First-principles data

the (101) Ruddlesden-Popper Sr3Fe2O6 surface (3.7 Å film) was studied in AM05 (remark: not the ground state; doubtful: it includes the strain energy of another functional's geometry), where its surface energy σ equals 0.84 J/m2.

Within PBEsol, the (110) RhInBi surface (F-43m) (11.4 Å film) is found to have a workfunction of 4.34 eV.

CaMnRuP2 (F222) was studied in PBEsol, where its unit-cell parameter a equals 5.596 angstrom, its lattice constant b equals 5.597 angstrom, its c lattice constant equals 9.623 angstrom, its mass density equals 5.687 g/cm³, its mean nearest-neighbour (NN) spacing equals 2.435 angstrom and its mean Mn–neighbor distance (4 nearest neighbors) equals 2.275 angstrom.

Within SCAN+rVV10, the (110) Mo2Pd3 surface (I4/mmm) (7.7 Å film) (remark: doubtful: it includes the strain energy of another functional's geometry) is found to have a surface energy σ of 2.56 J/m2.

A neutral vacancy on the Ni sublattice in Ni2Sn3 (P63/mmc) (30-atom cell, Sn-rich) was studied in r2SCAN, where its defect formation enthalpy ΔH_f equals 0.63 eV.

Within LDA, AgHg2InS4 (I-42m) is found to have a calculated gap between the highest occupied and lowest unoccupied levels of 0.103 eV.

A Nb-on-Sc substitution in LaSc2Ga2 (I4/mmm) (1 in 10) was studied in r2SCAN, where its density of states within about 0.4 eV of the Fermi energy equals 0.886 states/eV per atom.

Within PET-OMat-S (machine-learned potential), SmCoSb2 (P4/nmm) is found to have a volume of 23.0 Å^3/atom.